Calculations on Co3Ir3Cu2Al6 (Pm) with MACE-MPA-0 (machine-learned potential) yield a volume of 13.6 Å³/atom.

Calculations on Cr3Nb2Ta2 (P3m1) with PET-OMat-S (machine-learned potential) yield a volume of 15.6 Å³/atom.

Calculations on Y4CS3 (I4/mmm) with GGA-PBEsol yield a volume of 19.4 Å³/atom.

Calculations on Al2Ga2RhRu3Ta4 (Imm2) with SevenNet-l3i5 (machine-learned potential) yield a volume of 15.5 Å³/atom.